Calculated properties

Formula & Space group & Case & Functional & Result \\
\hline
Ag$_2$Sb$_2$SeS$_5$ & Cm & - & PBEsol & density of states N(E) averaged over approximately E$_F$ ± 0.2 eV 0.476 states/eV per atom \\
TaNiSi$_3$ & P2/m & - & r2SCAN & density of states N(E) averaged over approximately E$_F$ ± 0.2 eV 0.420 states/eV per atom \\
Pt$_4$CoAl$_5$ & P4/mmm & [001], [100] shear strain component = +3% & HSE06 & density of states N(E) averaged over approximately E$_F$ ± 0.2 eV 0.257 states/eV per atom; spin polarization P close to the Fermi level 2.07 %; max. atomic spin moment m$_s$ 1.449 μB \\
Y5NiSe4 & I4/m & +1.6% biaxial strain in the (001) plane & SOGGA & density of states N(E) averaged over approximately E$_F$ ± 0.2 eV 0.739 states/eV per atom \\